Relaxed structures from a DFT study of SiF3 adsorbed on Si-terminated PtSi(011) (axes b < a < c) precovered with 10.1 Si per nm²

They can include metastable forms and reference structures, such as a clean host or a free molecule. Learned potentials proposed many of the starting structures, and made any amorphous part.

A slab (F3Pt48Si65), relaxed in rev-vdW-DF2 with the first 48 atoms held:
116
Lattice="13.2958 0 0 -5.9615 11.8844 0 0 0 25" pbc="T T F"
Si 6.135 1.099 6
Si 12.101 1.52 6
Si 1.321 4.07 6
Si 7.286 4.491 6
Si -3.494 7.041 6
Si 2.472 7.462 6
Si 4.988 10.012 6
Si -2.342 10.433 6
Pt 3.877 0.831 6.859
Pt 8.06 2.352 6.859
Pt -0.938 3.802 6.859
Pt 3.245 5.323 6.859
Pt 7.544 6.773 6.859
Pt -1.569 8.294 6.859
Pt 2.729 9.744 6.859
Pt 6.912 11.265 6.859
Pt 10.164 0.376 7.21
Pt 1.167 1.826 7.21
Pt 5.35 3.347 7.21
Pt 9.648 4.797 7.21
Pt 0.535 6.318 7.21
Pt 4.834 7.768 7.21
Pt -4.279 9.289 7.21
Pt 0.019 10.739 7.21
Si 7.906 0.108 8.069
Si 10.422 2.658 8.069
Si 3.091 3.079 8.069
Si 5.607 5.629 8.069
Si -1.723 6.051 8.069
Si 0.793 8.601 8.069
Si 6.758 9.022 8.069
Si -4.021 11.572 8.069
Si 4.608 0.151 9.099
Si 7.124 2.701 9.099
Si -0.206 3.122 9.099
Si 2.31 5.672 9.099
Si 8.275 6.093 9.099
Si -2.505 8.643 9.099
Si 3.461 9.065 9.099
Si 5.977 11.615 9.099
Pt 0.567 0.984 9.958
Pt 4.866 2.433 9.958
Pt 9.049 3.955 9.958
Pt 0.051 5.405 9.958
Pt 4.234 6.926 9.958
Pt 8.533 8.376 9.958
Pt -0.58 9.897 9.958
Pt 3.719 11.347 9.958
Pt 6.976 0.456 10.332
Pt 11.154 2 10.277
Pt 2.173 3.457 10.272
Pt 6.339 4.951 10.287
Pt -2.641 6.412 10.279
Pt 1.546 7.94 10.27
Pt 5.84 9.394 10.283
Pt -3.287 10.91 10.322
Si 2.891 1.3 11.24
Si 8.888 1.7 11.227
Si -1.899 4.253 11.224
Si 6.571 7.22 11.184
Si -0.699 7.624 11.173
Si 1.776 10.197 11.238
Si 7.753 10.633 11.247
Si 4.074 4.667 11.252
Si -0.424 1.231 12.211
Si 5.446 1.628 12.206
Si 8.069 4.176 12.212
Si 0.7 4.686 12.216
Si 3.337 7.168 12.237
Si 9.21 7.626 12.199
Si -1.553 10.121 12.171
Si 4.405 10.623 12.227
Pt 10.602 1.038 12.901
Pt 1.444 2.542 12.857
Pt 5.781 3.881 12.887
Pt 9.987 5.479 12.894
Pt 1.067 6.963 12.902
Pt 5.266 8.483 12.944
Pt -3.786 9.904 13.009
Pt 0.302 11.398 12.991
Pt -1.673 7.859 13.417
Pt 7.91 1.988 13.542
Pt 7.238 6.357 13.487
Pt 2.565 9.466 13.516
Pt 6.713 10.956 13.549
Pt 3.466 0.581 13.6
Pt -1.209 3.568 13.556
Pt 3.158 4.97 13.607
Si 7.57 8.667 14.081
Si 0.224 9.196 14.347
Si 4.031 2.754 14.516
Si 9.727 3.427 14.519
Si 2.759 11.728 14.535
Si 1.264 0.379 14.582
Si -0.845 5.779 14.562
Si 4.972 6.312 14.589
Si 0.393 2.485 15.249
Si 8.902 5.577 15.241
Si 1.418 6.14 15.224
Si -1.021 11.283 15.163
Si 10.947 0.307 15.274
Si 6.302 2.965 15.257
Si 4.201 8.487 15.274
Si -2.682 9.324 15.294
Si 2.219 3.91 15.736
Si -2.508 6.958 15.84
Si -5.026 10.14 15.819
Si 6.9 0.722 15.904
Si 6.664 5.245 15.987
Si 1.88 8.39 16.006
Si 5.833 10.15 16.004
Si 11.428 2.515 16.053
Si 3.027 4.305 17.884
F 3.66 5.765 18.049
F 4.169 3.278 18.328
F 1.86 4.18 18.964

A slab (F3Pt48Si65), relaxed in rev-vdW-DF2 with the first 48 atoms held:
116
Lattice="13.2958 0 0 -5.9615 11.8844 0 0 0 25" pbc="T T F"
Si 6.135 1.099 6
Si 12.101 1.52 6
Si 1.321 4.07 6
Si 7.286 4.491 6
Si -3.494 7.041 6
Si 2.472 7.462 6
Si 4.988 10.012 6
Si -2.342 10.433 6
Pt 3.877 0.831 6.859
Pt 8.06 2.352 6.859
Pt -0.938 3.802 6.859
Pt 3.245 5.323 6.859
Pt 7.544 6.773 6.859
Pt -1.569 8.294 6.859
Pt 2.729 9.744 6.859
Pt 6.912 11.265 6.859
Pt 10.164 0.376 7.21
Pt 1.167 1.826 7.21
Pt 5.35 3.347 7.21
Pt 9.648 4.797 7.21
Pt 0.535 6.318 7.21
Pt 4.834 7.768 7.21
Pt -4.279 9.289 7.21
Pt 0.019 10.739 7.21
Si 7.906 0.108 8.069
Si 10.422 2.658 8.069
Si 3.091 3.079 8.069
Si 5.607 5.629 8.069
Si -1.723 6.051 8.069
Si 0.793 8.601 8.069
Si 6.758 9.022 8.069
Si -4.021 11.572 8.069
Si 4.608 0.151 9.099
Si 7.124 2.701 9.099
Si -0.206 3.122 9.099
Si 2.31 5.672 9.099
Si 8.275 6.093 9.099
Si -2.505 8.643 9.099
Si 3.461 9.065 9.099
Si 5.977 11.615 9.099
Pt 0.567 0.984 9.958
Pt 4.866 2.433 9.958
Pt 9.049 3.955 9.958
Pt 0.051 5.405 9.958
Pt 4.234 6.926 9.958
Pt 8.533 8.376 9.958
Pt -0.58 9.897 9.958
Pt 3.719 11.347 9.958
Pt 6.976 0.456 10.332
Pt 11.154 2 10.278
Pt 2.173 3.457 10.272
Pt 6.339 4.951 10.287
Pt -2.641 6.412 10.279
Pt 1.546 7.94 10.27
Pt 5.84 9.393 10.283
Pt -3.287 10.91 10.322
Si 2.891 1.3 11.24
Si 8.888 1.7 11.227
Si -1.899 4.253 11.225
Si 6.571 7.22 11.184
Si -0.699 7.624 11.173
Si 1.777 10.197 11.238
Si 7.753 10.633 11.247
Si 4.074 4.667 11.251
Si -0.424 1.231 12.211
Si 5.445 1.627 12.206
Si 8.069 4.176 12.212
Si 0.699 4.686 12.216
Si 3.337 7.168 12.237
Si 9.21 7.625 12.199
Si -1.552 10.121 12.171
Si 4.405 10.623 12.227
Pt 10.602 1.037 12.9
Pt 1.444 2.541 12.857
Pt 5.781 3.881 12.886
Pt 9.988 5.479 12.894
Pt 1.067 6.962 12.902
Pt 5.266 8.483 12.944
Pt -3.785 9.903 13.009
Pt 0.302 11.398 12.99
Pt -1.672 7.859 13.417
Pt 7.91 1.988 13.542
Pt 7.238 6.356 13.486
Pt 2.566 9.466 13.517
Pt 6.713 10.955 13.549
Pt 3.465 0.58 13.6
Pt -1.209 3.568 13.556
Pt 3.158 4.97 13.608
Si 7.571 8.667 14.081
Si 0.223 9.196 14.347
Si 4.03 2.753 14.515
Si 9.726 3.427 14.52
Si 2.759 11.728 14.535
Si 1.263 0.379 14.583
Si -0.846 5.779 14.562
Si 4.973 6.313 14.587
Si 0.393 2.485 15.25
Si 8.902 5.577 15.241
Si 1.416 6.14 15.224
Si -1.021 11.283 15.163
Si 10.948 0.308 15.273
Si 6.302 2.964 15.257
Si 4.201 8.487 15.276
Si -2.682 9.324 15.294
Si 2.219 3.912 15.736
Si -2.508 6.958 15.841
Si -5.027 10.14 15.82
Si 6.9 0.723 15.903
Si 6.664 5.245 15.986
Si 1.88 8.39 16.006
Si 5.833 10.151 16.004
Si 11.428 2.516 16.054
Si 3.035 4.297 17.882
F 3.649 5.764 18.061
F 4.195 3.281 18.306
F 1.877 4.14 18.97

A slab (F3Pt48Si65), relaxed in rev-vdW-DF2 with the first 48 atoms held:
116
Lattice="13.2958 0 0 -5.9615 11.8844 0 0 0 25" pbc="T T F"
Si 6.135 1.099 6
Si 12.101 1.52 6
Si 1.321 4.07 6
Si 7.286 4.491 6
Si -3.494 7.041 6
Si 2.472 7.462 6
Si 4.988 10.012 6
Si -2.342 10.433 6
Pt 3.877 0.831 6.859
Pt 8.06 2.352 6.859
Pt -0.938 3.802 6.859
Pt 3.245 5.323 6.859
Pt 7.544 6.773 6.859
Pt -1.569 8.294 6.859
Pt 2.729 9.744 6.859
Pt 6.912 11.265 6.859
Pt 10.164 0.376 7.21
Pt 1.167 1.826 7.21
Pt 5.35 3.347 7.21
Pt 9.648 4.797 7.21
Pt 0.535 6.318 7.21
Pt 4.834 7.768 7.21
Pt -4.279 9.289 7.21
Pt 0.019 10.739 7.21
Si 7.906 0.108 8.069
Si 10.422 2.658 8.069
Si 3.091 3.079 8.069
Si 5.607 5.629 8.069
Si -1.723 6.051 8.069
Si 0.793 8.601 8.069
Si 6.758 9.022 8.069
Si -4.021 11.572 8.069
Si 4.608 0.151 9.099
Si 7.124 2.701 9.099
Si -0.206 3.122 9.099
Si 2.31 5.672 9.099
Si 8.275 6.093 9.099
Si -2.505 8.643 9.099
Si 3.461 9.065 9.099
Si 5.977 11.615 9.099
Pt 0.567 0.984 9.958
Pt 4.866 2.433 9.958
Pt 9.049 3.955 9.958
Pt 0.051 5.405 9.958
Pt 4.234 6.926 9.958
Pt 8.533 8.376 9.958
Pt -0.58 9.897 9.958
Pt 3.719 11.347 9.958
Pt 6.976 0.456 10.332
Pt 11.154 2 10.278
Pt 2.173 3.457 10.273
Pt 6.339 4.951 10.287
Pt -2.641 6.412 10.279
Pt 1.546 7.94 10.271
Pt 5.84 9.393 10.282
Pt -3.287 10.91 10.323
Si 2.891 1.3 11.24
Si 8.888 1.701 11.227
Si -1.898 4.254 11.225
Si 6.571 7.22 11.184
Si -0.7 7.625 11.174
Si 1.777 10.197 11.238
Si 7.753 10.634 11.246
Si 4.075 4.667 11.252
Si -0.425 1.232 12.211
Si 5.446 1.626 12.206
Si 8.069 4.176 12.212
Si 0.7 4.686 12.216
Si 3.337 7.167 12.237
Si 9.21 7.628 12.2
Si -1.553 10.119 12.171
Si 4.403 10.624 12.227
Pt 10.601 1.039 12.901
Pt 1.444 2.542 12.857
Pt 5.782 3.88 12.886
Pt 9.986 5.48 12.893
Pt 1.067 6.963 12.902
Pt 5.264 8.484 12.943
Pt -3.786 9.907 13.011
Pt 0.301 11.397 12.99
Pt -1.674 7.859 13.417
Pt 7.911 1.988 13.543
Pt 7.237 6.357 13.487
Pt 2.566 9.466 13.517
Pt 6.71 10.956 13.545
Pt 3.466 0.58 13.6
Pt -1.21 3.569 13.557
Pt 3.159 4.97 13.609
Si 7.569 8.668 14.078
Si 0.224 9.195 14.347
Si 4.032 2.752 14.514
Si 9.728 3.428 14.52
Si 2.76 11.727 14.536
Si 1.263 0.377 14.583
Si -0.842 5.778 14.562
Si 4.974 6.313 14.589
Si 0.395 2.483 15.25
Si 8.903 5.578 15.24
Si 1.421 6.14 15.224
Si -1.02 11.283 15.163
Si 10.951 0.308 15.272
Si 6.303 2.964 15.257
Si 4.205 8.488 15.276
Si -2.679 9.321 15.297
Si 2.222 3.909 15.735
Si -2.504 6.956 15.841
Si -5.021 10.139 15.817
Si 6.901 0.722 15.905
Si 6.665 5.244 15.989
Si 1.883 8.389 16.007
Si 5.836 10.153 16.008
Si 11.43 2.517 16.056
Si 3.046 4.298 17.879
F 3.615 5.781 18.068
F 4.241 3.315 18.281
F 1.905 4.092 18.975

A slab (F3Pt48Si65), relaxed in rev-vdW-DF2 with the first 48 atoms held:
116
Lattice="13.2958 0 0 -5.9615 11.8844 0 0 0 25" pbc="T T F"
Si 6.135 1.099 6
Si 12.101 1.52 6
Si 1.321 4.07 6
Si 7.286 4.491 6
Si -3.494 7.041 6
Si 2.472 7.462 6
Si 4.988 10.012 6
Si -2.342 10.433 6
Pt 3.877 0.831 6.859
Pt 8.06 2.352 6.859
Pt -0.938 3.802 6.859
Pt 3.245 5.323 6.859
Pt 7.544 6.773 6.859
Pt -1.569 8.294 6.859
Pt 2.729 9.744 6.859
Pt 6.912 11.265 6.859
Pt 10.164 0.376 7.21
Pt 1.167 1.826 7.21
Pt 5.35 3.347 7.21
Pt 9.648 4.797 7.21
Pt 0.535 6.318 7.21
Pt 4.834 7.768 7.21
Pt -4.279 9.289 7.21
Pt 0.019 10.739 7.21
Si 7.906 0.108 8.069
Si 10.422 2.658 8.069
Si 3.091 3.079 8.069
Si 5.607 5.629 8.069
Si -1.723 6.051 8.069
Si 0.793 8.601 8.069
Si 6.758 9.022 8.069
Si -4.021 11.572 8.069
Si 4.608 0.151 9.099
Si 7.124 2.701 9.099
Si -0.206 3.122 9.099
Si 2.31 5.672 9.099
Si 8.275 6.093 9.099
Si -2.505 8.643 9.099
Si 3.461 9.065 9.099
Si 5.977 11.615 9.099
Pt 0.567 0.984 9.958
Pt 4.866 2.433 9.958
Pt 9.049 3.955 9.958
Pt 0.051 5.405 9.958
Pt 4.234 6.926 9.958
Pt 8.533 8.376 9.958
Pt -0.58 9.897 9.958
Pt 3.719 11.347 9.958
Pt 6.973 0.46 10.333
Pt 11.155 1.998 10.277
Pt 2.169 3.447 10.273
Pt 6.343 4.954 10.274
Pt -2.642 6.415 10.276
Pt 1.544 7.939 10.277
Pt 5.838 9.39 10.287
Pt -3.288 10.912 10.331
Si 8.878 1.707 11.237
Si -1.895 4.253 11.206
Si 4.078 4.661 11.218
Si 6.585 7.214 11.191
Si -0.695 7.619 11.18
Si 1.772 10.202 11.23
Si 7.755 10.636 11.243
Si 2.884 1.299 11.258
Si -0.416 1.245 12.218
Si 5.432 1.623 12.216
Si 8.05 4.171 12.209
Si 0.696 4.696 12.216
Si 3.319 7.159 12.217
Si 9.237 7.657 12.208
Si -1.552 10.124 12.172
Si 4.407 10.62 12.222
Pt 10.588 1.045 12.897
Pt 1.455 2.557 12.89
Pt 5.779 3.886 12.865
Pt 9.956 5.481 12.859
Pt 1.058 6.974 12.936
Pt 5.253 8.457 12.935
Pt -3.773 9.935 13.037
Pt 0.303 11.399 12.993
Pt -1.659 7.855 13.425
Pt -1.225 3.556 13.515
Pt 3.116 4.956 13.524
Pt 7.235 6.378 13.535
Pt 2.566 9.463 13.503
Pt 6.696 10.951 13.527
Pt 3.471 0.6 13.632
Pt 7.896 2.005 13.585
Si 7.572 8.69 14.081
Si 0.235 9.195 14.35
Si 3.966 2.801 14.55
Si 9.768 3.376 14.515
Si -0.766 5.756 14.55
Si 4.899 6.314 14.521
Si 2.776 11.725 14.519
Si 1.25 0.379 14.595
Si 0.435 2.534 15.236
Si 9.044 5.56 15.181
Si -0.999 11.301 15.172
Si 10.977 0.279 15.26
Si 6.24 2.909 15.26
Si 1.506 6.019 15.273
Si 4.196 8.495 15.274
Si -2.637 9.325 15.306
Si 6.7 5.187 15.75
Si -4.976 10.127 15.822
Si -2.412 6.959 15.861
Si 6.939 0.703 15.953
Si 11.472 2.485 16.029
Si 2.294 3.879 15.956
Si 1.882 8.318 15.973
Si 5.867 10.13 16.006
Si 6.731 6.174 17.857
F 7.54 7.559 17.854
F 5.272 6.526 18.406
F 7.418 5.24 18.952
